Calculated properties

the decomposition of chemisorbed or physisorbed SiCl3I to surface-bound SiCl2I and Cl on Co/Si-terminated CoSi2(110) was studied in harmonic transition-state theory on RPBE//rev-vdW-DF2 (remark: a lower path, on which other bonds change too, may exist), where its log10 of the site-normalized backward rate constant in s⁻¹ at unit coverages, 300 °C equals -4.0 and its log10 of the reactive uptake coefficient per gas-surface collision at T = 300 °C equals -14.7.
Within harmonic transition-state theory on RPBE//rev-vdW-DF2, SiCl2F2(ads) → SiClF2(ads) + Cl(ads) on Si-terminated Mo5Si3(110) is found to have a log10 of the site-normalized backward rate constant in s⁻¹ at unit coverages, 300 °C of -1.2 and a log10 of the reactive uptake coefficient per gas-surface collision at T = 300 °C of -12.8.
the reaction Ru(C6H6)(chd)* → Ru(cyclo[CH2CHCHCHCHCH])(C6H6)* + H* on Ru(10-11) (chd: 1,3-cyclohexadiene) was studied in harmonic transition-state theory on r²SCAN+rVV10//rev-vdW-DF2 (remark: the same calculation in rev-vdW-DF2 missed its lab check on barriers; an adsorbate's ring lies on the surface, and has nearly left its metal), where its log10 of the site-normalized backward rate constant in s⁻¹ at unit coverages, 300 °C equals -27.9.
the reaction Al(iPr-amd)(CH3)2* → Al(CH3)2* + iPr-amd* on Co(0001) (iPr-amd: N,N'-diisopropylacetamidinate) was studied in harmonic transition-state theory on RPBE//rev-vdW-DF2 (remark: the barrier may be far too high, as the path may not begin at the reactant's lowest pose; only an estimate, as no saddle converged), where its log10 of the site-normalized backward rate constant in s⁻¹ at unit coverages, 300 °C equals -7.0 and its log10 of the reactive uptake coefficient per gas-surface collision at T = 300 °C equals -38.6.
dissociation of adsorbed NiCl2 into adsorbed NiCl and adsorbed Cl on Ni-terminated δ-Ni2Si(100), axes ordered b < a < c, at a CH3 precoverage of 7.6 nm⁻² (surface cell area 1.05 nm²) was studied in harmonic transition-state theory on r²SCAN+rVV10//rev-vdW-DF2 (remark: the same calculation in rev-vdW-DF2 missed its lab check on clean surfaces' barriers; the surface itself rearranges; the layer rearranges into a higher form than its reference, and a lower one may exist; the saddle has no imaginary mode on a rigid slab; the search may have missed a lower arrangement of the layer), where its log10 of the site-normalized backward rate constant in s⁻¹ at unit coverages, 300 °C equals 6.7.
*Mo(NH3)I3 → *MoI3 + *NH3 on β-Mo2N(001) (Mo/N-terminated) was studied in harmonic transition-state theory on r²SCAN+rVV10//rev-vdW-DF2 (remark: the same calculation in rev-vdW-DF2 missed its lab check on barriers; the program warned about an electronic state; may include the slab's own magnetism; no saddle, as the path falls straight to the products; further bonds break past the saddle), where its log10 of the site-normalized backward rate constant in s⁻¹ at unit coverages, 300 °C equals 11.2.
Within harmonic transition-state theory on rev-vdW-DF2, Ni(CH2CHCH2)* + H* → Ni* + CH3CHCH2* on the aluminum-terminated (100) surface of NiAl (remark: this method missed its lab check on barriers) is found to have a log10 of the site-normalized backward rate constant in s⁻¹ at unit coverages, 300 °C of 4.3.
Ru(CH2C(CH)CH2)(CO)3* → Ru(CO)3* + CH2C(CH)CH2* on the Al/Ru-terminated RuAl(110) surface was studied in harmonic transition-state theory on RPBE//rev-vdW-DF2 (remark: the barrier may be far too high, as the path may not begin at the reactant's lowest pose), where its log10 of the site-normalized backward rate constant in s⁻¹ at unit coverages, 300 °C equals 8.3.
Within harmonic transition-state theory on RPBE//rev-vdW-DF2, the reaction Rh(EtCp)* + O* → Rh(cyclo[C(CHCH3)CHCHCHCH])* + OH* on Rh(100) (remark: an adsorbate's ring lies on the surface, and has nearly left its metal; the barrier may be too low, as DFT didn't follow the whole path) is found to have a log10 of the site-normalized backward rate constant in s⁻¹ at unit coverages, 300 °C of 5.7.
the reaction Ir(MeCp)(chd)* → Ir(chd)* + (MeCp)* on Ir(111) precovered with 5.6 CO per nm² (1.61 nm² cell, chd: 1,3-cyclohexadiene) was studied in harmonic transition-state theory on RPBE//rev-vdW-DF2 (remark: DFT didn't follow the whole path), where its log10 of the site-normalized backward rate constant in s⁻¹ at unit coverages, 300 °C equals -10.5.
Within harmonic transition-state theory on rev-vdW-DF2, the Si3H8* → SiH3SiH2SiH2* + H* step on Si-terminated Mo3Si(110) at a CO precoverage of 3.0 nm⁻² (surface cell area 1.35 nm²) (remark: this method missed its lab check on clean surfaces' barriers) is found to have a log10 of the site-normalized backward rate constant in s⁻¹ at unit coverages, 300 °C of 11.5 and a log10 of the reactive uptake coefficient at 300 °C, excluding site blocking by the layer of 0.0.
Within harmonic transition-state theory on optB88-vdW//rev-vdW-DF2, the reaction Ti(C2H5)CpCl2* → TiCpCl2* + C2H5* on Al-terminated Al3Ti(110) (remark: the same calculation in rev-vdW-DF2 missed its lab check on barriers; no saddle was found on the path) is found to have a log10 of the site-normalized backward rate constant in s⁻¹ at unit coverages, 300 °C of 4.3.
the reaction SiIN(CH3)2* → N(CH3)2* + SiI* on Mo/Si-terminated tetragonal MoSi2(110) was studied in harmonic transition-state theory on rev-vdW-DF2 (remark: this method missed its lab check on barriers), where its log10 of the site-normalized backward rate constant in s⁻¹ at unit coverages, 300 °C equals 5.9.
the reaction AlH(CH3)2I* → Al(CH3)2I* + H* on Al/Cu-terminated θ-CuAl2(101) was studied in harmonic transition-state theory on rev-vdW-DF2 (remark: this method missed its lab check on barriers; an adsorbate has partly split; the barrier may be far too high, as the path may not begin at the reactant's lowest pose; the path may not begin at the reactant's pose; no saddle was found on the path), where its log10 of the site-normalized backward rate constant in s⁻¹ at unit coverages, 300 °C equals 10.6.
Within harmonic transition-state theory on RPBE//rev-vdW-DF2, the reaction HCl* + O* → OH* + Cl* on Si/Ti-terminated C54-TiSi2(131) (axes a < b < c) (remark: a reactant or product has no intact minimum) is found to have a log10 of the site-normalized backward rate constant in s⁻¹ at unit coverages, 300 °C of -3.9.
the elementary step SiHCl3* → SiHCl2* + Cl* on the Si-terminated (10-12) surface of NbSi2 at a preadsorbed Si coverage of 13.7 nm⁻² (surface cell area 1.53 nm²) was studied in harmonic transition-state theory on rev-vdW-DF2 (remark: this method missed its lab check on clean surfaces' barriers; the surface itself rearranges; the layer has a lower arrangement that the search missed), where its log10 of the site-normalized backward rate constant in s⁻¹ at unit coverages, 300 °C equals -3.1.